First-principles data

BN, B PKA, hexagonal BN structure, bonded to 3 N, 192-atom cell at 0 K, at r2SCAN+rVV10's lattice, kicked along [0.37 -1 0.63 0.62], 58° from pointing at a bonded neighbour, on a line that passes 0.6 Å from the N atom 4.1 Å ahead, one trajectory after a recoil of 39.1 eV | HSE06 on r²SCAN geometries (remark: not checked against measurements) | potential energy over the perfect crystal's (at the trajectory's highest frame) 32.56 eV
In–O bond-breaking reaction of the In2O3 model cluster In(OH)2(H2O)-OIn(OH)2(H2O) with HO2⁻ (O–O bond retained) in water, 3 further explicit waters, etchant at 1 mol/L, a path on which the metal first binds the new group | ωB97M-V/SMD//B3LYP-D4 (remark: this method missed its lab check; the metal has fewer neighbors than in many solids, so may react far more easily than its film; the metal may hold too few waters; ωB97M-V's barriers on metals are below measured ones; forms with a further bridge, which can be much lower, were left out) | gas-phase electronic part of the Gibbs energy barrier at 25 °C 9.6 kJ/mol | continuum solvation part of the Gibbs energy barrier at 25 °C 23.1 kJ/mol | zero-point part of the Gibbs energy barrier at 25 °C 1.5 kJ/mol | thermal enthalpy part of the Gibbs energy barrier at 25 °C -3.4 kJ/mol | entropic (-TΔS) part of the Gibbs energy barrier at 25 °C 6.6 kJ/mol
α-Al2O3 (1-102) surface without adsorbates, etch step PF3(g) → F (on 1 Al) + PF2 (on 2 Al and 1 O) (PF3 breaking its P-F bond), 1.22 nm² cell | rev-vdW-DF2//r²SCAN+rVV10 (remark: not checked against measurements) | reaction energy (from the separated reactants to the product) -1.95 eV
HCHO(ads) → HCO(ads) + H(ads) on Ru(0001) with 0.6 nm⁻² of preadsorbed para-cymene, 1.59 nm² cell, cymene: p-cymene | harmonic transition-state theory on r²SCAN+rVV10//rev-vdW-DF2 (remark: the same calculation in rev-vdW-DF2 missed its lab check on clean surfaces' barriers; an adsorbed state may be short-lived) | log10 of the backward rate constant in s⁻¹ (300 °C, per site at unit coverages) 8.7
a-In-Ga-O (cation ratio In:Ga = 3:1), In atom (bonded to 5 O; to 4 O without the defect; 3.77 Å from the defect) at an O vacancy (charge +2; the missing O was bonded to 2 In and 2 Ga; nearest metals Ga at 2.3 Å, In at 2.3 Å, Ga at 2.4 Å, In at 2.6 Å and Ga at 3.4 Å) | LAK on r²SCAN geometries (remark: such values missed their lab check, which had only other elements; a learned potential made the glass; includes a lasting rearrangement of the glass) | quadrupole coupling C_Q of ¹¹⁵In -166 MHz
Co at the coincidence interface of Ir(111) with two sheets of graphene, substituting on the most compressed Ir site, one solute atom per 0.83 nm², matched at 13:16 surface cells, rotated by 13.9°, graphene strained by -0.5% and -0.5% | r²SCAN+rVV10 (remark: not checked against measurements; an idealized interface, with no sites tried inside the graphene) | segregation energy from a substitutional site in bulk Ir (negative if bound) -0.33 eV
dissociation of adsorbed CH3OH into adsorbed CH2OH and H on O-precovered Rh(111) (11.9 O atoms per nm²), 1.01 nm² cell | rev-vdW-DF2 (remark: this method missed its lab check on clean surfaces' barriers; the barrier may be too high, as the path starts above the reactants' lowest state; any barrier to entering the layer is left out) | energy of the transition state relative to the gas-phase reactant 0.28 eV
reaction Rh(CH2CHCH2)(CO)2* → Rh(CH2CHCH2)(CO)* + CO* on Si-terminated MnP-type RhSi(011) (axes b < a < c) precovered with 3.8 N(CH3)2 per nm², 1.58 nm² cell | rev-vdW-DF2 (remark: this method missed its lab check on clean surfaces' barriers) | activation barrier from the adsorbed reactant 0.84 eV | energy of the transition state relative to the gas-phase reactant -1.30 eV
clean GaAs(001)-c(4×4)β, strained by +3.0% in its plane, neutral P atom on As's site, 1.35 nm² cell | r²SCAN+rVV10 (remark: this method missed its lab check) | segregation energy from the eighth atomic layer to the top atomic layer (negative if favourable) 0.34 eV | segregation energy from the eighth atomic layer to the second atomic layer (a fourfold site next to two anions) (negative if favourable) 0.10 eV | segregation energy from the eighth atomic layer to the second atomic layer (a threefold site next to one anion) (negative if favourable) 0.21 eV | segregation energy from the eighth atomic layer to the fourth atomic layer (negative if favourable) -0.10 eV | segregation energy from the eighth atomic layer to the sixth atomic layer (negative if favourable) 0.01 eV
a-Ga-Zn-O (cation ratio Ga:Zn = 5:1), O atom (bonded to 2 Ga and 1 Zn; 2.82 Å from the defect) at an O vacancy holding one H (charge +1; as H on metal; the missing O was bonded to 2 Ga and 1 Zn; nearest metals Ga at 2.0 Å, Ga at 2.0 Å, Zn at 2.6 Å, Ga at 3.1 Å and Ga at 3.3 Å) | DFT-r2SCAN (remark: such values missed their lab check; a learned potential made the glass) | quadrupole coupling C_Q of ¹⁷O 5.51 MHz | field-gradient asymmetry η 0.17
a-InGaZnO (In:Ga:Zn = 5:1:3), In atom (bonded to 5 O; 2.61 Å from the defect) at an O vacancy holding one H (charge +1; as H on metal; the missing O was bonded to 2 In and 2 Zn; nearest metals In at 1.9 Å, Zn at 2.0 Å, Zn at 2.4 Å, In at 2.6 Å and Ga at 3.5 Å) | DFT-r2SCAN (remark: such values missed their lab check, which had only other elements; a learned potential made the glass; the sign means little, as η is near 1) | quadrupole coupling C_Q of ¹¹⁵In 244 MHz | field-gradient asymmetry η 0.95
gaseous CoCl2(OMe2), name: dichloro(dimethyl ether)cobalt | G0W0@ωB97X-D3(BJ)//ωB97X-D3(BJ) (remark: not checked against measurements) | binding energy of occupied level 19 (counted from the highest, with levels of like energy grouped) 14.4 eV | binding energy of occupied level 20 (counted from the highest, with levels of like energy grouped) 14.8 eV | binding energy of occupied level 21 (counted from the highest, with levels of like energy grouped) 14.8 eV | binding energy of occupied level 22 (counted from the highest, with levels of like energy grouped) 15.0 eV | binding energy of occupied level 23 (counted from the highest, with levels of like energy grouped) 15.1 eV | binding energy of occupied level 24 (counted from the highest, with levels of like energy grouped) 15.2 eV
Ni3Si (space group Pm-3m, No. 221), Os substituting for Ni (OsNi), rich limits set by the pure elements or spontaneous vacancies, ignoring other compounds | PBEsol on r²SCAN geometries (remark: not checked against measurements) | solution energy (Ni-rich, Os from bulk Os) 1.41 eV | solution energy (Si-rich, Os from bulk Os) 0.71 eV
bare β-Si3N4(0001), F atom (bonded to C; F-C 1.33 Å; one of 6 alike) of intact adsorbed octafluorocyclobutane, coverage 0.67 per nm² | HSE06 ΔSCF on r²SCAN+rVV10 geometries (remark: its lab check passed, but had no case like this; the surface is metastable, as it has a lower form; at best metastable, as a reacted form is lower; less sure, as electrons probably drifted into a level that the hole pulls down) | core-level F 1s binding energy (from the vacuum level of the adsorbate-free surface, calibrated to one measured line) 694.67 eV
cleavage of the Al–O bond by H3PO4 in water for the Al(OH)F(H2O)-OAl(OH)2(H2O) cluster model of Al2O3, 3 further explicit waters, etchant at 1 mol/L, a path on which the metal first binds the new group | LC-ωPBE-D3(BJ)/SMD//B3LYP-D4 (remark: this method missed its lab check; includes the metal's uptake of water; the metal may hold too few waters; forms with a further bridge, which can be much lower, were left out) | Gibbs energy of the reactant complex relative to the separated reactants (25 °C) -56.7 kJ/mol | Gibbs energy of the first transition state relative to the separated reactants (Al-O forms, 25 °C) -19.6 kJ/mol | Gibbs energy of the intermediate relative to the separated reactants (with the bond whole and a new group other than water on the metal, 25 °C) -83.7 kJ/mol | Gibbs energy of the second transition state relative to the separated reactants (Al-O breaks, 25 °C) -23.2 kJ/mol | Gibbs energy of the product complex relative to the separated reactants (25 °C) -70.5 kJ/mol
Si substituting for C close to the interface between SiO2 and 4H-SiC(1-100), 0.7 Å into the 4H-SiC from interface 1, at a site bonded to 4 Si | DFT-HSE06 (remark: one site in one model) | net spin moment (charge state +1) 1 μB | length of the Si atom's shortest bond, to O (charge state +1) 1.640 Å | intrinsic atomic orbital (IAO) charge of the Si atom (charge state +1) 0.70 e | largest Hirshfeld spin of one atom, on Si (charge state +1) 0.25 μB
Si(100)-(2×1), with one H on each dimer atom, band of the symmetric Ru-C stretch of CH bonded to two C and Ru (mixed with the motion of the slab's own bonds; one mode per cell) at the reacting site after the step Si-H* + Ru(EtCp)(dmpd) → Si-Ru(EtCp)* + Hdmpd (dmpd = 2,4-dimethylpentadienyl), 1.2 nm² cell | r²SCAN+rVV10 (remark: the product may have lower forms; less sure, as it couples to atoms that were held) | harmonic wavenumber 407 cm-1 | harmonic wavenumber with D in place of H 389 cm-1
4H-SiC (space group P6_3mc, No. 186), vanadium substituting for Si, 4H polytype, charge -1, spin 1, on the quasi-cubic site of Si, about C3v symmetry, nucleus: Si with 4 C at 1.88 to 1.90 Å, 4.39 Å from the atom with the most spin, mean of 3 alike | PBEsol on HSE06 geometries (remark: the isotropic part lacks core polarization) | isotropic ²⁹Si hyperfine coupling a -1.43 MHz | axial ²⁹Si hyperfine coupling b (A∥ = a + 2b) -0.17 MHz
the reaction cyclo[CH2CH2CH2CHCH]* → cyclo[CH2CH2CHCHCH]* + H* on Al/Cu-terminated η2-CuAl(001) (axes b < c < a) | rev-vdW-DF2 (remark: not checked against measurements) | reaction energy (each species adsorbed separately) 0.27 eV
non-crystalline LaAlO3, reaction Al-O + H2O → Al-OH + H-O of one molecule with one Al-O bond, at one 1.76 Å bond picked for a low transition state and for a low product, with the attacked Al bonded to 4 O, and the leaving O to 2 Al and 1 La at angles of 95° and 121° to the bond | rev-vdW-DF2 on r²SCAN+rVV10 geometries (remark: the same calculation in r2SCAN+rVV10 missed its lab check on reaction energies; a learned potential made the glass; other bonds change too; the search is unsure in glasses with a metal; the attacked bond doesn't fully break; the energy may include a settling of the glass) | reaction energy (from the free gas and the empty glass, negative if favourable) -1.32 eV
zinc-blende GaAs (space group F-43m), interstitial As, net spin 0 μB at charge +1 and 1 μB at charge 0, in a metastable form at charge 0 | HISS (remark: from an extrapolated curve; such values missed their lab check) | relaxation energy (charge 0, from the geometry of charge +1) 0.69 eV
clean W(110) surface, surface W atom (bonded to 10 W, and to F of the adsorbate; level with the adsorbate-free surface's top heavy atom; one of 3 alike) beside intact adsorbed hexafluorobutadiene, coverage 0.88 per nm² | r²SCAN+rVV10 (remark: at best metastable, as a reacted form is lower) | shortest bond length W-W 2.72 Å | longest bond length W-W 3.19 Å | bond length W-F (to the adsorbate) 2.24 Å
gas-phase reaction of (η5-C5H5)In with CH3SH to form In(CH3S) and C5H6 | transition-state theory with Eckart tunneling on ωB97M-V//ωB97X-D3(BJ) (remark: this method missed its lab check on rates) | log10 of the rate constant in cm³ molecule⁻¹ s⁻¹ (100 °C, high-pressure limit) -23.4 | log10 of the rate constant in cm³ molecule⁻¹ s⁻¹ (200 °C, high-pressure limit) -21.4 | log10 of the rate constant in cm³ molecule⁻¹ s⁻¹ (300 °C, high-pressure limit) -20.0 | log10 of the rate constant in cm³ molecule⁻¹ s⁻¹ (400 °C, high-pressure limit) -19.0
Ti(C12H23P)2Cl4 crystal (C12H23P: SMILES C1CCC(PC2CCCCC2)CC1), molecular crystal, space group P21/c, 2 formula units per primitive cell | PBE0-D4//rev-vdW-DF2 (remark: the same calculation in rev-vdW-DF2 missed its lab check on differences between like compounds) | sublimation enthalpy at 298 K 171.0 kJ/mol
amorphous In-Ga-Zn oxide (In:Ga:Zn = 2:3:1), mean spectrum of 8 random O atoms, defect-free, quenched sample 2, 1 eV broadening, energy scale calibrated to ZnO's measured peak | LAK with a full core hole on r²SCAN geometries (remark: such values missed their lab check; a learned potential made the glass) | onset of the O K-edge absorption (where the cross-section reaches 0.25 Mb) 532.04 eV | centroid of the O K-edge absorption (over 528 to 548 eV) 538.50 eV | peak energy of the O K-edge absorption (1st of 2 peaks) 534.0 eV | peak energy of the O K-edge absorption (2nd of 2 peaks) 537.6 eV
Rh at the Σ19 (116)[1-10] symmetric tilt grain boundary in bcc Mo, one solute atom per 0.61 nm² | DFT-PBEsol (remark: only its sign in r2SCAN was checked against measurements) | Rice-Wang change in the work of separation per solute atom (negative if embrittling) (solute left where the cleavage finds it) 0.13 eV
bare AlN(10-10), C atom (in C8H24N4Ta; bonded to 3 H and N; C-N 1.46 Å; one of 2 alike) of reacted Ta(NMe2)5 (split into C8H24N4Ta (on Al and N) and C2H6N (on Al)), coverage 0.59 per nm² | r²SCAN on r²SCAN+rVV10 geometries (remark: other products may be lower) | Bader charge of C (ground state) 0.34 e | Bader charge of C (with the core hole, counting its charge) -0.77 e | adsorbate's gain of Bader electrons with the core hole (which overstates the charge transfer) 0.25 | range of the initial-state C 1s shifts over the like atoms (highest less lowest) 0.09 eV
bixbyite In2O3, Si substituting for In neighboring Zn substituting for In (SiIn–ZnIn), charge +1, spin 1/2, on the In site with 6 O at a mean 2.19 Å and the In site with 6 O at a mean 2.19 Å, about C1 symmetry, nucleus: Si with 4 O at 1.65 to 1.68 Å, part of the defect, 2.63 Å from the atom with the most spin | r²SCAN on HSE06 geometries (remark: a lower, rearranged state exists) | net spin on the atom (in its Voronoi cell) -0.009 electrons
Pca2_1 HfO2 (001) slab in vacuum (6 cation layers), polar axis c, 1×2 cell, with 2 × (OH⁻ added on the positive face and H⁺ added on the negative face), doped with 2 N for O and 1 O vacancy per 52 Å² cell, dopants in the middle layers | r²SCAN on r²SCAN+rVV10 geometries (remark: not checked against measurements; the doped film is only metastable; includes a rearrangement of a face) | solution energy (taking up NH3 and giving off H2O) 3.031 eV per N
amorphous Ga2O3 (a-Ga2O3), O atom (bonded to 3 Ga; 2.83 Å from the defect) at an O vacancy (charge +2; the missing O was bonded to 3 Ga; nearest metals Ga at 2.2 Å, Ga at 2.5 Å, Ga at 2.5 Å, Ga at 3.0 Å and Ga at 3.6 Å) | LAK on r²SCAN geometries (remark: such values missed their lab check; a learned potential made the glass) | quadrupole coupling C_Q of ¹⁷O 4.54 MHz
Ir3Ta (space group Pm-3m), (111) surface, L12 structure, 15.7 Å slab, relaxed in the 1×1 cell, cut between atomic planes 2.25 Å apart, with Ir and Ta outermost on both sides, for the outermost Ir atom | DFT-r2SCAN | outward displacement from the bulk site -0.06 Å | lateral displacement from the bulk site 0.03 Å | Bader charge -0.60 e | shortest Ir-Ta distance 2.627 Å
otherwise H-covered Al0.5Ga0.5N(0001) surface, reaction NH3(g) + CH3* → NH2* + CH4(g) (exchange with a surface group; the molecule's H atom bonds to the surface group's C atom, and the rest of the molecule stays on the surface) at a surface Ga atom, H on three top atoms in four, a neighbouring Ga bears H, 1.02 nm² cell | r²SCAN+rVV10 (remark: one random arrangement of the alloy) | zero-point correction to the activation barrier (from the adsorbed state) -0.17 eV | zero-point correction to the transition-state energy (relative to the separated reactants) -0.03 eV | zero-point correction to the adsorption energy before reaction 0.14 eV | zero-point correction to the reaction energy (from the separated reactants to the separated products) 0.05 eV